When gaseous Te(CF3)Cl (name: chloro(trifluoromethyl)tellurium) is calculated with binary-encounter-Bethe (BEB) theory on G0W0 levels//ωB97X-D3(BJ) (remark: not checked against measurements), the k_iz (Maxwellian, T_e = 2 eV) is 3.8e-16 m³/s, the k_iz (Maxwellian, T_e = 3 eV) is 2.7e-15 m³/s, the k_iz (Maxwellian, T_e = 5 eV) is 1.7e-14 m³/s and the k_iz (Maxwellian, T_e = 10 eV) is 8.5e-14 m³/s.

We ran binary-encounter-Bethe (BEB) theory on G0W0 levels//ωB97X-D3(BJ) on gaseous CoCp(N2) (name: (cyclopentadienyl)(dinitrogen)cobalt) (remark: not checked against measurements) and found that its k_iz (Maxwellian, T_e = 2 eV) is 1e-15 m³/s, its k_iz (Maxwellian, T_e = 3 eV) is 5.8e-15 m³/s, its k_iz (Maxwellian, T_e = 5 eV) is 2.9e-14 m³/s and its k_iz (Maxwellian, T_e = 10 eV) is 1.4e-13 m³/s.

We ran binary-encounter-Bethe (BEB) theory on G0W0 levels//ωB97X-D3(BJ) on gaseous Hf(NEtMe)2 (name: bis(ethylmethylamido)hafnium) (remark: not checked against measurements) and found that its k_iz (Maxwellian, T_e = 2 eV) is 3.5e-15 m³/s, its k_iz (Maxwellian, T_e = 3 eV) is 1.5e-14 m³/s, its k_iz (Maxwellian, T_e = 5 eV) is 6.4e-14 m³/s and its k_iz (Maxwellian, T_e = 10 eV) is 2.5e-13 m³/s.

When gaseous SnClI2 (name: chlorodiiodotin) is calculated with binary-encounter-Bethe (BEB) theory on G0W0 levels//ωB97X-D3(BJ) (remark: not checked against measurements), the k_iz (Maxwellian, T_e = 2 eV) is 9e-16 m³/s, the k_iz (Maxwellian, T_e = 3 eV) is 6.6e-15 m³/s, the k_iz (Maxwellian, T_e = 5 eV) is 3.8e-14 m³/s and the k_iz (Maxwellian, T_e = 10 eV) is 1.7e-13 m³/s.

When gaseous Ga(Me-amd) (name: (N,N'-dimethylacetamidinato)gallium) is calculated with binary-encounter-Bethe (BEB) theory on G0W0 levels//ωB97X-D3(BJ) (remark: not checked against measurements), the k_iz (Maxwellian, T_e = 2 eV) is 1.1e-15 m³/s, the k_iz (Maxwellian, T_e = 3 eV) is 6.4e-15 m³/s, the k_iz (Maxwellian, T_e = 5 eV) is 3.2e-14 m³/s and the k_iz (Maxwellian, T_e = 10 eV) is 1.5e-13 m³/s.

We ran binary-encounter-Bethe (BEB) theory on G0W0 levels//ωB97X-D3(BJ) on gaseous HfCl(NMe2)2 (name: chlorobis(dimethylamido)hafnium) (remark: not checked against measurements) and found that its k_iz (Maxwellian, T_e = 2 eV) is 1.7e-15 m³/s, its k_iz (Maxwellian, T_e = 3 eV) is 9.1e-15 m³/s, its k_iz (Maxwellian, T_e = 5 eV) is 4.5e-14 m³/s and its k_iz (Maxwellian, T_e = 10 eV) is 2e-13 m³/s.

We ran binary-encounter-Bethe (BEB) theory on Hartree-Fock orbitals with an ωB97M-V threshold on gaseous NbCl5(NCMe) (name: (acetonitrile)pentachloroniobium) (remark: not checked against measurements) and found that its k_iz (Maxwellian, T_e = 2 eV) is 3.9e-16 m³/s, its k_iz (Maxwellian, T_e = 3 eV) is 3.9e-15 m³/s, its k_iz (Maxwellian, T_e = 5 eV) is 2.9e-14 m³/s and its k_iz (Maxwellian, T_e = 10 eV) is 1.6e-13 m³/s.

When gaseous RuMeF3 (name: trifluoro(methyl)ruthenium) is calculated with binary-encounter-Bethe (BEB) theory on G0W0 levels//ωB97X-D3(BJ) (remark: not checked against measurements; a ground state's spin is unsure), the k_iz (Maxwellian, T_e = 2 eV) is 1.2e-16 m³/s, the k_iz (Maxwellian, T_e = 3 eV) is 1.2e-15 m³/s, the k_iz (Maxwellian, T_e = 5 eV) is 1e-14 m³/s and the k_iz (Maxwellian, T_e = 10 eV) is 6.4e-14 m³/s.

We ran binary-encounter-Bethe (BEB) theory on G0W0 levels//ωB97X-D3(BJ) on gaseous S(O)H2 (name: dihydridooxosulfur) (remark: not checked against measurements) and found that its k_iz (Maxwellian, T_e = 2 eV) is 1.2e-16 m³/s, its k_iz (Maxwellian, T_e = 3 eV) is 1e-15 m³/s, its k_iz (Maxwellian, T_e = 5 eV) is 6.9e-15 m³/s and its k_iz (Maxwellian, T_e = 10 eV) is 3.8e-14 m³/s.

We ran binary-encounter-Bethe (BEB) theory on G0W0 levels//ωB97X-D3(BJ) on gaseous TaF5(AsH3) (name: (arsine)pentafluorotantalum) (remark: not checked against measurements) and found that its k_iz (Maxwellian, T_e = 2 eV) is 7.5e-17 m³/s, its k_iz (Maxwellian, T_e = 3 eV) is 1e-15 m³/s, its k_iz (Maxwellian, T_e = 5 eV) is 9.9e-15 m³/s and its k_iz (Maxwellian, T_e = 10 eV) is 6.9e-14 m³/s.

We ran binary-encounter-Bethe (BEB) theory on G0W0 levels//ωB97X-D3(BJ) on gaseous MoO2MeCl (name: chloro(methyl)dioxomolybdenum) (remark: not checked against measurements) and found that its k_iz (Maxwellian, T_e = 2 eV) is 1.6e-16 m³/s, its k_iz (Maxwellian, T_e = 3 eV) is 1.8e-15 m³/s, its k_iz (Maxwellian, T_e = 5 eV) is 1.4e-14 m³/s and its k_iz (Maxwellian, T_e = 10 eV) is 8.4e-14 m³/s.

We ran binary-encounter-Bethe (BEB) theory on G0W0 levels//ωB97X-D3(BJ) on gaseous NHEt (name: ethylaminyl radical) (remark: not checked against measurements) and found that its k_iz (Maxwellian, T_e = 2 eV) is 1.2e-16 m³/s, its k_iz (Maxwellian, T_e = 3 eV) is 1.2e-15 m³/s, its k_iz (Maxwellian, T_e = 5 eV) is 9.1e-15 m³/s and its k_iz (Maxwellian, T_e = 10 eV) is 5.2e-14 m³/s.